Simulation summary

Formula	Symmetry	System	observed	Theory	Remark	Result
AuBaF6	P-1	-	-	r2SCAN	-	electric field gradient V_zz at Au -24.7 ×10²¹ V/m²; Au-site field-gradient asymmetry parameter 0.12
Cu2AuCl6	C2/c	-	-	r2SCAN+U+rVV10	-	magnitude of the Au quadrupole coupling constant 39.4 MHz; highest NQR transition frequency for Au 19.9 MHz
zinc-blende InSb	F-43m	-	formation enthalpy = -30.5 kJ/mol, or -0.158 eV/atom (zincblende, 300 K)	revTPSS	-	E_form -0.04 eV per atom
CdCuAg2Cl6	P1	-	-	r2SCAN shifted to the HSE06 gap	-	direct optical absorption coefficient α at λ = 589 nm 24 per μm
hexagonal Hf(10-11) on cubic PbSe(100)	-	-	-	r2SCAN+rVV10 with HSE06 band edges	this method failed a lab check: a barrier's change between two metals on one substrate	n-type barrier height 0.03 eV; p-type barrier height 0.13 eV
LaRuIr2Ga4	R-3m	-	-	r2SCAN	-	electric field gradient V_zz at Ir -1.23 ×10²¹ V/m²; Ir-site field-gradient asymmetry parameter 0.00; magnitude of the Ir quadrupole coupling constant 24.3 MHz; highest NQR transition frequency for Ir 12.2 MHz
MnCuSe2	P-4m2	-	-	r2SCAN+SOC	-	μ_orb of Mn (spins ∥ c) 0.018 μ_B; μ_orb of Se (spins ∥ c) 0.010 μ_B; μ_orb of Cu (spins ∥ [110]) 0.017 μ_B; μ_orb of Mn (spins ∥ [110]) 0.018 μ_B; μ_orb of Se (spins ∥ [110]) 0.011 μ_B
CuYPbS3	Pnma	-	-	r2SCAN	-	rms displacement of Cu along the a axis at 298 K 0.103 Å; r.m.s. amplitude of vibration of copper parallel to the b axis at 298 K 0.122 Å; u_rms of Cu along c at 298 K 0.127 Å; rms displacement of S along the a axis at 298 K 0.096 Å; r.m.s. amplitude of vibration of sulfur parallel to the b axis at 298 K 0.091 Å; u_rms of S along c at 298 K 0.093 Å
IrSr2BaO5	Immm	193Ir nuclear gamma resonance (NGR) spectrum	-	r2SCAN	-	ΔE_Q(Ir) 2.69 mm/s; electric field gradient V_zz at Ir 17.4 ×10²¹ V/m²; Ir-site field-gradient asymmetry parameter 0.16
IrBiSr2O6	P21/c	-	-	r2SCAN	-	electric field gradient V_zz at Ir 19.4 ×10²¹ V/m²; Ir-site field-gradient asymmetry parameter 0.46; magnitude of the Ir quadrupole coupling constant 382 MHz; highest NQR transition frequency for Ir 198 MHz
VMgO3	P-1	-	-	r2SCAN+U shifted to the HSE06 gap	-	long-wavelength refractive index 2.12; optical permittivity ε_opt 4.49; real part of the complex refractive index at 589 nm 2.19; birefringence Δn at long wavelengths 0.285; birefringence value (Δn) at λ = 589 nm 0.332; Abbe no. 16
CuPtZr2	Amm2	-	-	r2SCAN	-	ρ × λ (worst axis) 27.5 ×10⁻¹⁶ Ω m²
cubic ZrO2(110)/cubic Bi12SiO20(110) heterostructure	-	-	-	r2SCAN+rVV10 with HSE06 band edges	this method missed its lab check	CBO (ZrO2 relative to Bi12SiO20) 0.96 eV
GaNbO4 (gallium niobate)	C2/m	single Ga ↔ Nb site swap, charge: 0	-	r2SCAN	-	defect formation energy E_form of a closely spaced antisite pair 0.83 eV
Y3CuAu2Cd2In	Amm2	-	-	r2SCAN	-	magnitude of the Au quadrupole coupling constant 276 MHz; highest NQR transition frequency for Au 138 MHz
VNiPd6	P4/mmm	-	-	r2SCAN+SOC	-	anisotropy constant K 0.33 MJ/m³; magnetic anisotropy energy (MAE) 0.12 meV per magnetic atom